{"formula": "monoclinic HfO2", "sg": "P21/c", "case": "tin–tungsten defect pair (Sn_Hf–W_Hf), charge -1, spin 1/2, about C1 symmetry, nucleus: O with 2 Hf at 2.01 to 2.10 Å and 1 Sn at 2.06 Å, 4.61 Å from the atom with the most spin", "xc": "r²SCAN on HSE06 geometries", "remark": "this charge is never the stable one; may be spin-contaminated", "¹⁷O nuclear quadrupole coupling e²Qq/h [MHz]": -1.81, "Voronoi atomic spin population ρ [electrons]": -0.047}